Calculations on an In atom (bonded to 4 O; to 5 O without the defect; 2.55 Å from the defect) at an O vacancy (charge 0; the missing O was bonded to 1 In and 2 Zn; nearest metals Zn at 1.7 Å, Zn at 1.7 Å, In at 2.5 Å, Ga at 3.6 Å and Zn at 3.6 Å) in amorphous InGaZnO4 quenched at 270 K/ps with r2SCAN (remark: such values missed their lab check, which had only other elements; a learned potential made the glass) yield an indium-115 quadrupolar coupling C_Q of -319 MHz and a quadrupolar asymmetry of 0.56.